DFT results

According to DD-r2SCAN, the V_{O}–V_{O} pair in HZO (Pc, no. 7) (on the O site with 2 Hf + 1 Zr neighbours at a mean 2.11 Å and the O site with 2 Hf + 2 Zr neighbours at a mean 2.19 Å, net spin 0 μB at charge -2 and 1 μB at charge -3) (remark: one charge is never the lowest (negative U); the carrier changes its orbital on the way; from an extrapolated curve; such barriers missed their lab check, and real ones can be far lower) has a classical thermal barrier for electron capture from the 1D configuration-coordinate model, starting charge state -2 of 0.01 eV.

According to B3LYP-D4/C-PCM, the second intermediate in the aqueous cleavage of the Si-N bond of SiF3-N(SiH3)2 (a cluster model of silicon nitride) by H2O2 (keeping its O-O bond) (3 further explicit waters, etchant at 1 mol/L, associative path; at this point: adduct) has a r(Si–N_leaving) of 1.739 Å, a d(Si–O) of the new bond of 1.688 Å and an angle between the newly formed bond and the leaving-group bond of 123 °.